* K2PaNbO6 [P4mm]: DFT (r2SCAN) m* of holes parallel to the (001) plane 1.8 m_e
* thenardite (sodium sulfate) [Fddd]: DFT (r2SCAN) ratio of bulk modulus to shear modulus 1.93, vl 5.49 km/s, transverse elastic wave velocity vt 3.04 km/s, mean sound speed 3.39 km/s, Debye temperature θD 435 K, lower limit of lattice thermal conductivity 1.2 W m⁻¹ K⁻¹
* AsBa4I2Sb [P2/m]: r²SCAN+rVV10 5p-projected electron count per Ba site in the occupied bands 6.0, band center ε_5p − E_VBM of occupied Ba states -13.21 eV, 5s-projected electron count per Sb site in the occupied bands 1.8, band center ε_5s − E_VBM of occupied Sb states -7.30 eV, 5p-projected electron count per Sb site in the occupied bands 5.0, band center ε_5p − E_VBM of occupied Sb states -0.47 eV
* KHgSbS3 [C2/c]: hybrid DFT (HSE06) calculated minimum direct band gap 2.80 eV, calculated band gap including spin-orbit coupling 2.55 eV, calculated minimum direct band gap with spin-orbit coupling 2.79 eV
* rhodium phosphate [Imma]: hybrid DFT (HSE06) calculated minimum direct band gap 3.17 eV, calculated band gap including spin-orbit coupling 3.14 eV
* As2BiTeY4 [P2/m]: r²SCAN+rVV10 σ_abs/V for a small spherical nanoparticle in water at λ = 400–700 nm 10 μm²/μm³, σ_abs/V for a small spherical nanoparticle in water at λ = 700–1350 nm 6.3 μm²/μm³
* Mn3Si5Tb2 [P4/mnc]: DFT (r2SCAN) E_f -0.59 eV/atom
* BiOSbSr4 [Cmcm]: r²SCAN+rVV10 shifted to the HSE06 gap refractive index n along [100] at λ = 589 nm 3.39, RI at 589 nm (along b) 3.21, RI at 589 nm (along c) 3.39